{"compound": "rhombohedral ZnCaPH", "space_group": "R-3m", "system": "neutral Va_H, 32-atom host supercell", "method": "HSE06 hybrid DFT", "remark": "doubtful", "calculated largest eigenvalue gap in the neighborhood of the Fermi level [eV]": 0.574}
{"compound": "rhombohedral Ge2Bi2S2Te3", "space_group": "R3m", "method": "B3PW91", "calculated largest eigenvalue gap in the neighborhood of the Fermi level [eV]": 1.241, "calculated ε(lowest unoccupied) − ε(highest occupied) [eV]": 1.241}
{"compound": "trigonal RhNiKCl6", "space_group": "P312", "system": "neutral Kr_i, 27-atom host supercell", "method": "DD-r2SCANH", "calculated largest eigenvalue gap in the neighborhood of the Fermi level [eV]": 4.439, "calculated ε(lowest unoccupied) − ε(highest occupied) [eV]": 4.439, "total magnetic moment per cell [μB]": 6, "largest single-site spin moment (m_max) [μB]": 1.723}
{"compound": "TeAsI", "space_group": "C2/m", "system": "P substituting for As, 1 in 12", "method": "HSE06+D3(BJ)", "calculated largest eigenvalue gap in the neighborhood of the Fermi level [eV]": 0.924, "calculated ε(lowest unoccupied) − ε(highest occupied) [eV]": 0.924}
{"compound": "orthorhombic CsB2TaO6", "space_group": "Pmn2_1", "method": "HSE06 hybrid DFT", "calculated largest eigenvalue gap in the neighborhood of the Fermi level [eV]": 5.054, "calculated ε(lowest unoccupied) − ε(highest occupied) [eV]": 5.054}
{"compound": "hexagonal TiBaO3", "lab value": "TiBaO3 (P4mm): band gap = 3.3 eV (n-type)", "method": "HSE06 hybrid DFT", "calculated largest eigenvalue gap in the neighborhood of the Fermi level [eV]": 3.321, "calculated ε(lowest unoccupied) − ε(highest occupied) [eV]": 3.321}
{"compound": "rhombohedral Zn3Be2S3Se2", "space_group": "R3m", "system": "neutral Va_Se (next to 4 Zn), 70-atom host supercell", "method": "DD-RSH-CAM", "calculated largest eigenvalue gap in the neighborhood of the Fermi level [eV]": 4.026, "calculated ε(lowest unoccupied) − ε(highest occupied) [eV]": 4.026}
{"compound": "rhombohedral ordered In0.625Al0.375As", "space_group": "R3m", "method": "PBE0-1/3", "calculated largest eigenvalue gap in the neighborhood of the Fermi level [eV]": 2.254, "calculated ε(lowest unoccupied) − ε(highest occupied) [eV]": 2.254}
{"compound": "Ga5As3Se3", "space_group": "Pmm2", "lab value": "Ga2.5As1.5Se1.5 (alloy, sphalerite, F-43m): band gap = 1.6 eV (conductivity and Hall vs temperature)", "method": "HSE06 hybrid DFT", "calculated largest eigenvalue gap in the neighborhood of the Fermi level [eV]": 1.384, "calculated ε(lowest unoccupied) − ε(highest occupied) [eV]": 1.384}
{"compound": "rhombohedral NiPtSr2O6", "space_group": "R-3", "method": "HSE06 hybrid DFT", "calculated largest eigenvalue gap in the neighborhood of the Fermi level [eV]": 0.792, "calculated ε(lowest unoccupied) − ε(highest occupied) [eV]": 0.792}
{"compound": "monoclinic ordered In0.5Ga0.5AlS3", "space_group": "C2/c", "system": "neutral Va_S (next to 1 Al, 1 Ga and 1 In), 40-atom host supercell", "method": "HSE06 hybrid DFT", "calculated largest eigenvalue gap in the neighborhood of the Fermi level [eV]": 2.613, "calculated ε(lowest unoccupied) − ε(highest occupied) [eV]": 2.613}
{"compound": "delafossite YCuO2", "space_group": "R-3m", "system": "Co substituting for Cu, 1 in 7", "lab value": "undoped YCuO2 (phase not stated): optical gap = 3.5 eV", "method": "M05", "calculated largest eigenvalue gap in the neighborhood of the Fermi level [eV]": 3.556, "calculated ε(lowest unoccupied) − ε(highest occupied) [eV]": 3.556, "total magnetic moment per cell [μB]": 2, "largest single-site spin moment (m_max) [μB]": 2.094}